We ran HSE06@PBE on an ultrathin sheet of ZnSnI5Br and found that its calculated bandgap energy is 1.7 eV.

We ran DFT (PBEsol) on an ordered In0.5Ga0.5Te(11-20) slab in R-3m, #166 (4.2 Å thick film) and found that its average distance from each atom to its closest neighbor is 2.791 Å, its distance between the top and bottom atomic planes of the slab is 2.628 Å and its shortest nearest-neighbor distance is 2.668 Å.

When the (11-20) surface of MoIr in P-6m2 (8.3 Å film) is calculated with PW91, the work function φ is 4.2 eV.

We ran DFT (PBEsol) on a Nb2CN(11-20) slab in R-3m, #166 (4.7 Å thick film) and found that its γ_surf is 3.0 J m-2.

We ran PBE+D3(BJ) on Zn replacing Ga in ordered In0.5Ga0.5S in P-3m1, #164 (biaxial ε_∥ = +0.75% on (0001), 12.5% Zn) and found that its cell length a is 3.751 Å, its c lattice constant is 15.61 Å, its doped-site bond distance d_avg, averaged over the 4 nearest neighbours is 2.429 Å and its atomic volume change ΔΩ/Ω_0 is -1.215 %.

When a L12 LuPd3(111) slab (6.9 Å thick film) is calculated with DFT (PBE) (remark: doubtful: it includes the strain energy of another functional's geometry), the γ_surf is 1.4 J m-2.

We ran DFT (PBE) on Fe replacing Ga (site 3 of 5) in ordered GaP0.2As0.8 in R3m, #160 (sublattice concentration 1/15) and found that its cell length a is 4.016 Å, its c lattice constant is 49.32 Å, its doped-site bond distance d_avg, averaged over the 4 nearest neighbours is 2.374 Å and its atomic volume change ΔΩ/Ω_0 is -0.619 %.

When the (010) surface of LiTi2O4 in Imm2 (4.0 Å film) is calculated with MACE-MPA-0 (machine-learned potential), the γ_surf is 0.5 J m-2.

We ran MACE-MPA-0 (machine-learned potential) on a CoNiSi2(010) slab in Pmn21, #31 (10.3 Å thick film) and found that its γ_surf is 2.2 J m-2.

We ran DFT (PBE) on a hexagonal GdH3O3(0001) slab (5.4 Å thick film) and found that its distance between the top and bottom atomic planes of the slab is 4.952 Å and its shortest nearest-neighbor distance is 0.972 Å.

We ran DFT (PBEsol) on an ordered Cd0.6Zn0.4S(010) slab in Cm, #8 (8.1 Å thick film) and found that its ionization potential is 6.1 eV.

When Cs2NaInCl6 in Fm-3m, #225 is calculated with DFT (PBEsol), the atomic volume is 29 Å³/atom.